beta-gallium sesquioxide, lithium atom occupying a gallium lattice site adjacent to a zinc atom occupying a gallium lattice site, charge 0, spin 1/2, on the Ga site with 4 O at a mean 1.84 Å and the Ga site with 4 O at a mean 1.84 Å, about C1 symmetry, nucleus: Ga with 6 O at 1.94 to 2.09 Å, 1.98 Å from the atom with the most spin by r2SCAN on HSE06 geometries (remark: the isotropic part lacks core polarization; in a test radical the isotropic part was over 25% off the all-electron value) → isotropic ⁶⁹Ga hyperfine coupling a -55.5 MHz, axial ⁶⁹Ga hyperfine coupling b (A∥ = a + 2b) 0.42 MHz
wurtzite GaN in P63mc, Li on Ga's site next to a vacancy of N, charge 0, spin 1/2, about Cs symmetry, nucleus: Ga with 4 N at 1.94 to 1.97 Å, 3.08 Å from the atom with the most spin, mean of 2 alike by r2SCAN on HSE06 geometries (remark: this charge is never the stable one; rough, as it's sensitive to the k-mesh; the isotropic part lacks core polarization; in a test radical the isotropic part was over 25% off the all-electron value) → isotropic ⁶⁹Ga hyperfine coupling a 31.3 MHz, axial ⁶⁹Ga hyperfine coupling b (A∥ = a + 2b) 1.67 MHz
gallium monophosphide, antimony atom occupying a gallium lattice site, charge -1, spin 1/2, about C3v symmetry, nucleus: Ga with 4 P at 2.35 to 2.37 Å, 3.29 Å from the atom with the most spin, mean of 3 alike by DD-PBE0 on HSE06 geometries (remark: the isotropic part lacks core polarization) → isotropic ⁶⁹Ga hyperfine coupling a -19.7 MHz, axial ⁶⁹Ga hyperfine coupling b (A∥ = a + 2b) 2.10 MHz
gallium monoarsenide, boron atom occupying a gallium lattice site adjacent to a gallium-site vacancy, charge -2, spin 1/2, about Cs symmetry, nucleus: Ga with 4 As at 2.44 to 2.50 Å, 2.5 Å from the atom with the most spin, mean of 2 alike by HSE06 (remark: the isotropic part lacks core polarization) → isotropic ⁶⁹Ga hyperfine coupling a -44.2 MHz, axial ⁶⁹Ga hyperfine coupling b (A∥ = a + 2b) 3.71 MHz
indium gallium zinc oxide in P2/m, antisite gallium on the zinc sublattice adjacent to a lithium atom occupying a zinc lattice site, Ga and Zn ordered in rows, charge +1, spin 1/2, about C1 symmetry, nucleus: Ga with 5 O at 1.87 to 2.15 Å, part of the defect, 4.14 Å from the atom with the most spin by HSE06 (remark: the isotropic part lacks core polarization) → isotropic ⁶⁹Ga hyperfine coupling a -2.59 MHz, axial ⁶⁹Ga hyperfine coupling b (A∥ = a + 2b) 0.23 MHz